DFT results

compound, space group, system, functional, average outward displacement of the defect's nearest neighbors [Å], maximum host-atom displacement Δr_max [Å]
LaTiAlGe₂, I4̄m2, "neutral Ti_Al, simulation box of 25 atoms", r2SCAN, -0.003, 0.043
ScAgSn₂Se₄, P2/m, "neutral Sc_Sn (site 2 of 2), simulation box of 32 atoms", r2SCAN, -0.202, 0.221
Zn4SSe2Te, Amm2, "neutral Te-on-Zn antisite (next to 2 S and 2 Se), 32-atom cell", HSE06, 0.291, 0.491
Mg2Zn5STe6, R3m, "neutral Te vacancy (site 1 of 6), 42-atom cell", r2SCAN, -0.538, 0.833
Ru2NiAl2, I4mm, "neutral Al vacancy (8-fold site), 25-atom cell", r2SCAN, -0.141, 0.217
ScSe, P63/mmc, "neutral Se vacancy (site 2 of 2), 32-atom cell", r2SCAN, 0.030, 0.049
TaNb₄Se₂S₂, C2/m, "neutral Ta_Se, simulation box of 27 atoms", r2SCAN, -0.003, 0.127
Ba₂TaAs₃, Cmcm, "neutral As_Ta, simulation box of 24 atoms", r2SCAN, 0.204, 0.311
MgZn₆Se₅Te₂, R3m, "neutral V_Se (site 5 of 5), simulation box of 42 atoms", HSE06, -0.233, 0.688
W₂MoN₃, P1, "neutral V_W (site 3 of 3), simulation box of 36 atoms", r2SCAN, 0.079, 0.124
Ga3AlPAs3, Pmm2, "neutral P-on-Al antisite, 32-atom cell", r2SCAN, 0.061, 0.166
Ba₂InGa₃, Fmmm, "neutral In_Ga (site 1 of 2), simulation box of 24 atoms", r2SCAN, 0.116, 0.121